Crystal, Space group, Functional, Formation energy per atom [eV/atom]
ZrRuZn, "P-62m, hexagonal", DFT (PBEsol), -0.36